First-principles data

With non-spin-polarized r²SCAN+rVV10//rev-vdW-DF2 in VASP, we obtain for the reaction RuO2* → RuO* + O* on RuAl(110) (remark: the same calculation in rev-vdW-DF2 missed its lab check; these minima needn't be the lowest) a forward energy barrier measured from the nearest reactant-side minimum along the reaction path of 0.161 eV and an activation energy for the back reaction from the local minimum just after the saddle point of 0.006 eV.